Relaxed structures from a DFT study of As on Al's site at the Al core of the 30° Shockley partial in AlAs (F-43m)

They can include metastable forms and reference structures, such as a clean host or a free molecule. Learned potentials proposed many of the starting structures, and made any amorphous part.

The defect in the perfect supercell (Al287As289, charge +1, net moment 1 μB), relaxed in r2SCAN:
576
Lattice="20.8685 -19.675 0 20.8685 19.675 0 0 0 16.0646" pbc="T T T"
As 20.87 -17.213 0.001
Al 23.19 -16.395 0
As 16.232 -13.934 0
As 23.187 -13.936 0
Al 18.551 -13.115 0
Al 25.505 -13.12 0.001
As 11.594 -10.656 0
As 18.55 -10.657 0
As 25.502 -10.658 0.002
Al 13.913 -9.837 0
Al 20.868 -9.838 0
Al 27.819 -9.847 0.004
As 13.913 -7.379 0
As 20.87 -7.379 -0.001
Al 9.276 -6.559 0
Al 16.231 -6.56 0
Al 23.187 -6.558 -0.001
As 9.275 -4.101 0
As 16.231 -4.101 0
As 23.186 -4.099 0
As 30.134 -4.076 0.008
As 37.113 -4.077 0.004
Al 4.642 -3.28 0
Al 11.594 -3.282 0
Al 18.549 -3.282 0
Al 25.5 -3.275 0.001
Al 32.444 -3.26 0.028
As 4.639 -0.821 0
As 11.594 -0.823 0
As 18.55 -0.823 0
As 25.504 -0.818 0
As 32.461 -0.798 0.001
As 39.424 -0.812 0.002
Al 0.008 0.005 0.001
Al 6.958 -0.004 0.001
Al 13.912 -0.005 0
Al 20.867 -0.001 0
Al 27.819 0.006 0.001
Al 34.785 0.011 0.006
As 6.956 2.456 0
As 13.912 2.456 0
As 20.868 2.458 0
As 27.823 2.463 0
As 34.782 2.466 0.001
Al 9.275 3.27 0.001
Al 16.232 3.27 -0.001
Al 23.186 3.279 0
Al 30.14 3.285 0.001
Al 37.103 3.284 0.002
As 9.273 5.732 0.001
As 16.234 5.732 0.001
As 23.187 5.738 0
As 30.143 5.742 0
Al 11.591 6.544 0.003
Al 18.553 6.551 0.001
Al 25.506 6.56 0
Al 32.462 6.561 0
As 11.588 9.013 0.008
As 18.556 9.013 0.003
As 25.506 9.018 0
Al 13.93 9.787 0.03
Al 20.876 9.835 0.001
Al 27.826 9.838 0
As 20.873 12.295 0.003
As 27.825 12.297 0
Al 23.194 13.118 0.001
As 23.19 15.576 0.001
Al 18.57 16.409 0.002
Al 30.133 -6.519 0.061
As 13.964 12.286 0.091
Al 19.712 -16.393 2.009
As 19.709 -13.936 2.009
As 26.663 -13.94 2.009
Al 15.073 -13.114 2.009
Al 22.028 -13.117 2.009
As 15.072 -10.656 2.008
As 22.026 -10.658 2.008
As 28.978 -10.663 2.011
Al 10.435 -9.837 2.008
Al 17.391 -9.837 2.008
Al 24.343 -9.839 2.01
As 10.435 -7.379 2.008
As 17.392 -7.379 2.008
As 24.349 -7.379 2.006
As 31.291 -7.391 2.027
Al 12.754 -6.56 2.008
Al 19.709 -6.56 2.007
Al 26.665 -6.557 2.008
Al 33.572 -6.52 2.048
As 5.798 -4.1 2.009
As 12.753 -4.101 2.008
As 19.709 -4.101 2.007
As 26.661 -4.099 2.008
As 33.619 -4.077 2.019
Al 8.117 -3.282 2.009
Al 15.072 -3.282 2.008
Al 22.025 -3.279 2.008
Al 28.97 -3.265 2.021
Al 35.946 -3.268 2.016
As 1.161 -0.82 2.009
As 8.116 -0.823 2.009
As 15.072 -0.823 2.008
As 22.027 -0.82 2.008
As 28.979 -0.811 2.011
As 35.942 -0.814 2.01
Al 3.481 -0.001 2.008
Al 10.435 -0.006 2.009
Al 17.39 -0.005 2.008
Al 24.343 0.002 2.008
Al 31.295 0.011 2.018
Al 38.264 0.006 2.01
As 3.478 2.458 2.008
As 10.434 2.454 2.009
As 17.391 2.455 2.008
As 24.346 2.46 2.008
As 31.302 2.467 2.008
As 38.26 2.463 2.009
Al 5.797 3.275 2.008
Al 12.752 3.269 2.009
Al 19.709 3.276 2.009
Al 26.662 3.283 2.008
Al 33.622 3.285 2.01
As 12.753 5.731 2.01
As 19.71 5.736 2.009
As 26.665 5.74 2.008
As 33.622 5.742 2.008
Al 8.113 6.55 2.01
Al 15.077 6.53 2.016
Al 22.029 6.557 2.008
Al 28.983 6.561 2.008
As 15.087 8.987 2.033
As 22.03 9.017 2.009
As 28.984 9.019 2.008
Al 10.426 9.817 2.017
Al 17.397 9.828 2.009
Al 24.349 9.837 2.008
As 17.38 12.293 2.005
As 24.347 12.296 2.01
Al 19.71 13.118 2.006
Al 26.667 13.116 2.009
As 19.712 15.576 2.01
Al 22.034 16.397 2.009
As 20.869 -17.215 4.016
Al 23.189 -16.397 4.016
As 16.232 -13.935 4.016
As 23.187 -13.937 4.016
Al 18.55 -13.115 4.016
Al 25.504 -13.12 4.017
As 11.594 -10.656 4.016
As 18.549 -10.657 4.016
As 25.503 -10.659 4.017
Al 13.913 -9.837 4.016
Al 20.867 -9.838 4.016
Al 27.818 -9.841 4.019
As 13.913 -7.379 4.016
As 20.87 -7.379 4.015
As 27.819 -7.38 4.018
Al 9.276 -6.56 4.016
Al 16.232 -6.56 4.016
Al 23.186 -6.558 4.015
Al 30.129 -6.551 4.031
As 9.275 -4.101 4.016
As 16.231 -4.101 4.016
As 23.185 -4.099 4.016
As 30.139 -4.094 4.019
As 37.102 -4.095 4.018
Al 4.64 -3.28 4.016
Al 11.595 -3.283 4.016
Al 18.549 -3.283 4.015
Al 25.499 -3.277 4.017
Al 32.452 -3.265 4.029
As 4.638 -0.821 4.016
As 11.594 -0.823 4.016
As 18.55 -0.824 4.015
As 25.503 -0.819 4.016
As 32.461 -0.811 4.02
As 39.42 -0.817 4.017
Al 0.004 0.002 4.016
Al 6.957 -0.003 4.016
Al 13.913 -0.006 4.016
Al 20.867 -0.002 4.016
Al 27.817 0.008 4.019
Al 34.781 0.008 4.019
As 6.956 2.457 4.016
As 13.913 2.454 4.016
As 20.869 2.458 4.016
As 27.822 2.464 4.016
As 34.781 2.463 4.017
Al 9.274 3.273 4.017
Al 16.233 3.267 4.019
Al 23.186 3.279 4.016
Al 30.14 3.286 4.017
Al 37.101 3.283 4.017
As 9.274 5.734 4.017
As 16.236 5.726 4.023
As 23.188 5.738 4.016
As 30.143 5.742 4.016
Al 11.592 6.548 4.018
Al 18.552 6.554 4.017
Al 25.506 6.56 4.016
Al 32.462 6.561 4.016
As 11.593 9.011 4.021
As 18.553 9.017 4.018
As 25.507 9.018 4.016
Al 13.91 9.827 4.019
Al 20.873 9.836 4.017
Al 27.826 9.838 4.016
As 13.914 12.292 4.009
As 20.864 12.296 4.016
As 27.825 12.296 4.017
Al 16.231 13.124 4.017
Al 23.187 13.117 4.015
As 23.188 15.576 4.017
Al 18.555 16.401 4.017
Al 19.711 -16.394 6.024
As 19.709 -13.936 6.024
As 26.664 -13.939 6.024
Al 15.072 -13.114 6.024
Al 22.027 -13.117 6.024
As 15.072 -10.656 6.024
As 22.026 -10.659 6.024
As 28.981 -10.661 6.024
Al 10.435 -9.837 6.024
Al 17.39 -9.837 6.024
Al 24.343 -9.839 6.024
As 10.435 -7.379 6.024
As 17.392 -7.379 6.024
As 24.343 -7.38 6.024
As 31.302 -7.381 6.024
Al 12.754 -6.56 6.024
Al 19.71 -6.56 6.024
Al 26.656 -6.556 6.024
Al 33.617 -6.556 6.024
As 5.797 -4.1 6.024
As 12.754 -4.101 6.024
As 19.709 -4.101 6.024
As 26.661 -4.098 6.024
As 33.623 -4.098 6.024
Al 8.117 -3.282 6.024
Al 15.072 -3.283 6.024
Al 22.025 -3.28 6.024
Al 28.974 -3.271 6.024
Al 35.941 -3.272 6.024
As 1.16 -0.82 6.024
As 8.116 -0.822 6.024
As 15.072 -0.824 6.024
As 22.026 -0.821 6.024
As 28.981 -0.814 6.024
As 35.941 -0.816 6.024
Al 3.48 -0.001 6.024
Al 10.435 -0.005 6.024
Al 17.392 -0.009 6.024
Al 24.343 0.001 6.024
Al 31.296 0.011 6.024
Al 38.262 0.004 6.024
As 17.394 2.45 6.024
As 3.478 2.458 6.024
As 10.434 2.455 6.024
As 24.345 2.46 6.024
As 31.301 2.467 6.024
As 38.26 2.461 6.024
Al 5.797 3.276 6.024
Al 12.753 3.271 6.024
Al 19.71 3.276 6.024
Al 26.662 3.284 6.024
Al 33.621 3.285 6.024
As 12.754 5.733 6.024
As 19.711 5.737 6.024
As 26.665 5.741 6.024
As 33.622 5.741 6.024
Al 8.113 6.552 6.024
Al 15.071 6.551 6.024
Al 22.03 6.557 6.024
Al 28.983 6.561 6.024
As 15.072 9.016 6.024
As 22.03 9.017 6.024
As 28.985 9.019 6.024
Al 10.428 9.832 6.024
Al 17.392 9.836 6.024
Al 24.349 9.838 6.024
As 17.386 12.297 6.024
As 24.343 12.297 6.024
Al 19.709 13.118 6.024
Al 26.665 13.116 6.024
As 19.71 15.577 6.024
Al 22.031 16.397 6.024
As 20.869 -17.215 8.032
Al 23.189 -16.397 8.032
As 16.232 -13.935 8.032
As 23.187 -13.937 8.032
Al 18.55 -13.116 8.032
Al 25.504 -13.12 8.031
As 11.594 -10.656 8.032
As 18.549 -10.657 8.032
As 25.503 -10.659 8.031
Al 13.913 -9.837 8.032
Al 20.867 -9.838 8.032
Al 27.818 -9.841 8.029
As 13.913 -7.379 8.032
As 20.87 -7.379 8.033
As 27.819 -7.38 8.03
Al 9.276 -6.56 8.032
Al 16.232 -6.56 8.032
Al 23.186 -6.558 8.033
Al 30.129 -6.551 8.017
As 9.275 -4.101 8.032
As 16.231 -4.101 8.033
As 23.185 -4.099 8.032
As 30.139 -4.094 8.029
As 37.102 -4.096 8.03
Al 4.64 -3.28 8.032
Al 11.595 -3.283 8.032
Al 18.549 -3.283 8.033
Al 25.499 -3.277 8.031
Al 32.452 -3.265 8.019
As 4.638 -0.821 8.032
As 11.594 -0.824 8.032
As 18.55 -0.824 8.033
As 25.503 -0.819 8.032
As 32.461 -0.811 8.028
As 39.42 -0.817 8.032
Al 0.004 0.002 8.032
Al 6.957 -0.003 8.032
Al 13.913 -0.006 8.032
Al 20.867 -0.002 8.032
Al 27.817 0.008 8.029
Al 34.781 0.008 8.03
As 6.956 2.457 8.032
As 13.913 2.454 8.032
As 20.869 2.458 8.032
As 27.822 2.464 8.032
As 34.781 2.463 8.032
Al 9.274 3.273 8.032
Al 16.233 3.267 8.029
Al 23.186 3.279 8.032
Al 30.14 3.285 8.031
Al 37.101 3.283 8.031
As 9.274 5.734 8.032
As 16.236 5.726 8.025
As 23.188 5.738 8.032
As 30.143 5.742 8.033
Al 11.592 6.548 8.03
Al 18.552 6.554 8.031
Al 25.506 6.56 8.032
Al 32.462 6.561 8.032
As 11.593 9.011 8.028
As 18.553 9.017 8.03
As 25.507 9.018 8.032
Al 13.91 9.827 8.029
Al 20.873 9.836 8.031
Al 27.826 9.838 8.032
As 13.914 12.292 8.039
As 20.864 12.296 8.033
As 27.825 12.296 8.031
Al 16.231 13.123 8.031
Al 23.187 13.117 8.033
As 23.188 15.576 8.031
Al 18.555 16.401 8.031
Al 19.712 -16.393 10.039
As 19.709 -13.936 10.04
As 26.663 -13.94 10.04
Al 15.073 -13.114 10.04
Al 22.028 -13.117 10.039
As 15.072 -10.656 10.04
As 22.026 -10.658 10.04
As 28.978 -10.663 10.037
Al 10.435 -9.837 10.04
Al 17.391 -9.837 10.04
Al 24.343 -9.839 10.039
As 10.435 -7.379 10.04
As 17.392 -7.379 10.041
As 24.349 -7.379 10.042
As 31.291 -7.391 10.021
Al 12.754 -6.56 10.04
Al 19.709 -6.56 10.041
Al 26.665 -6.557 10.04
Al 33.572 -6.52 10.001
As 5.798 -4.1 10.04
As 12.753 -4.101 10.04
As 19.709 -4.101 10.041
As 26.661 -4.099 10.04
As 33.619 -4.077 10.029
Al 8.117 -3.282 10.04
Al 15.072 -3.282 10.04
Al 22.025 -3.279 10.04
Al 28.97 -3.265 10.027
Al 35.946 -3.268 10.033
As 1.161 -0.82 10.039
As 8.116 -0.823 10.04
As 15.072 -0.823 10.04
As 22.027 -0.82 10.04
As 28.979 -0.811 10.037
As 35.942 -0.814 10.038
Al 3.481 -0.001 10.04
Al 10.435 -0.006 10.04
Al 17.39 -0.005 10.04
Al 24.343 0.002 10.04
Al 31.295 0.011 10.031
Al 38.264 0.006 10.038
As 3.478 2.458 10.04
As 10.434 2.454 10.039
As 17.391 2.455 10.04
As 24.346 2.46 10.04
As 31.302 2.467 10.04
As 38.26 2.463 10.04
Al 5.797 3.275 10.04
Al 12.752 3.269 10.04
Al 19.709 3.276 10.04
Al 26.662 3.283 10.04
Al 33.622 3.285 10.038
As 12.753 5.731 10.038
As 19.711 5.736 10.039
As 26.665 5.74 10.04
As 33.622 5.742 10.04
Al 8.112 6.55 10.039
Al 15.077 6.53 10.032
Al 22.029 6.557 10.04
Al 28.983 6.561 10.04
As 15.087 8.987 10.015
As 22.03 9.017 10.039
As 28.984 9.019 10.04
Al 10.426 9.817 10.031
Al 17.397 9.828 10.039
Al 24.349 9.837 10.04
As 17.38 12.293 10.043
As 24.347 12.296 10.039
Al 19.71 13.118 10.042
Al 26.667 13.116 10.04
As 19.712 15.576 10.038
Al 22.034 16.397 10.039
As 20.87 -17.213 12.048
Al 23.19 -16.395 12.048
As 16.232 -13.934 12.048
As 23.187 -13.936 12.048
Al 18.551 -13.115 12.048
Al 25.505 -13.12 12.047
As 11.594 -10.656 12.048
As 18.55 -10.657 12.048
As 25.502 -10.658 12.047
Al 13.913 -9.837 12.048
Al 20.868 -9.838 12.048
Al 27.819 -9.847 12.044
As 13.913 -7.379 12.048
As 20.87 -7.379 12.049
Al 9.276 -6.559 12.048
Al 16.231 -6.56 12.048
Al 23.187 -6.558 12.049
Al 30.133 -6.52 11.988
As 9.275 -4.101 12.048
As 16.231 -4.101 12.048
As 23.186 -4.099 12.049
As 30.134 -4.077 12.04
As 37.113 -4.077 12.045
Al 4.642 -3.28 12.048
Al 11.594 -3.282 12.048
Al 18.549 -3.282 12.048
Al 25.5 -3.275 12.047
Al 32.444 -3.261 12.02
As 4.639 -0.821 12.048
As 11.594 -0.823 12.048
As 18.55 -0.823 12.048
As 25.504 -0.818 12.048
As 32.461 -0.799 12.047
As 39.424 -0.812 12.047
Al 0.008 0.005 12.047
Al 6.958 -0.004 12.048
Al 13.912 -0.005 12.049
Al 20.867 -0.001 12.048
Al 27.819 0.006 12.047
Al 34.785 0.011 12.043
As 6.956 2.456 12.048
As 13.912 2.456 12.049
As 20.868 2.458 12.048
As 27.823 2.463 12.048
As 34.782 2.466 12.047
Al 9.275 3.27 12.047
Al 16.232 3.27 12.049
Al 23.186 3.279 12.048
Al 30.14 3.285 12.048
Al 37.103 3.284 12.047
As 9.273 5.731 12.047
As 16.234 5.732 12.047
As 23.187 5.738 12.048
As 30.143 5.742 12.048
Al 11.591 6.544 12.045
Al 18.553 6.551 12.047
Al 25.506 6.56 12.048
Al 32.462 6.561 12.048
As 11.588 9.013 12.04
As 18.556 9.013 12.045
As 25.506 9.018 12.048
Al 13.929 9.787 12.019
Al 20.876 9.835 12.048
Al 27.826 9.838 12.048
As 13.965 12.286 11.956
As 20.873 12.295 12.045
As 27.825 12.297 12.048
Al 23.194 13.118 12.047
As 23.19 15.576 12.047
Al 18.57 16.409 12.047
As 27.833 -7.382 12.055
Al 16.29 13.155 12.071
Al 19.714 -16.392 14.056
As 19.71 -13.935 14.056
As 26.656 -13.948 14.056
Al 15.073 -13.114 14.056
Al 22.029 -13.116 14.056
As 15.072 -10.657 14.056
As 22.028 -10.657 14.056
As 28.952 -10.688 14.056
Al 10.435 -9.837 14.056
Al 17.391 -9.837 14.056
Al 24.345 -9.838 14.056
As 10.434 -7.379 14.056
As 17.392 -7.379 14.056
As 24.351 -7.378 14.056
As 31.198 -7.389 14.057
Al 12.754 -6.56 14.056
Al 19.709 -6.559 14.056
Al 26.664 -6.552 14.056
As 5.798 -4.1 14.056
As 12.753 -4.101 14.056
As 19.709 -4.1 14.056
As 26.662 -4.096 14.056
As 33.622 -3.94 14.056
Al 8.117 -3.281 14.056
Al 15.072 -3.282 14.056
Al 22.025 -3.279 14.056
Al 28.972 -3.269 14.056
Al 35.975 -3.261 14.056
As 1.162 -0.819 14.056
As 8.116 -0.822 14.056
As 15.072 -0.823 14.056
As 22.027 -0.82 14.056
As 28.98 -0.814 14.056
As 35.943 -0.799 14.056
Al 3.481 -0.002 14.056
Al 10.435 -0.005 14.056
Al 17.39 -0.005 14.056
Al 24.343 0.002 14.056
Al 31.295 0.011 14.056
Al 38.273 0.01 14.056
As 3.476 2.456 14.056
As 10.435 2.456 14.056
As 17.392 2.454 14.056
As 24.346 2.46 14.056
As 31.302 2.466 14.056
As 38.26 2.466 14.056
Al 5.794 3.269 14.056
Al 12.753 3.273 14.056
Al 19.709 3.275 14.056
Al 26.663 3.283 14.056
Al 33.621 3.284 14.056
As 12.753 5.738 14.056
As 19.71 5.736 14.056
As 26.665 5.74 14.056
As 33.622 5.741 14.056
Al 8.104 6.53 14.056
Al 15.076 6.544 14.056
Al 22.029 6.556 14.056
Al 28.983 6.561 14.056
As 15.083 9.013 14.056
As 22.03 9.016 14.056
As 28.984 9.019 14.056
Al 10.397 9.786 14.056
Al 17.404 9.818 14.056
Al 24.35 9.838 14.056
As 12.753 11.815 14.056
As 17.414 12.285 14.056
As 24.347 12.297 14.056
Al 19.734 13.122 14.056
Al 26.667 13.116 14.056
As 19.716 15.579 14.056
Al 22.038 16.398 14.056
Al 16.289 13.155 16.042
As 27.833 -7.382 16.058
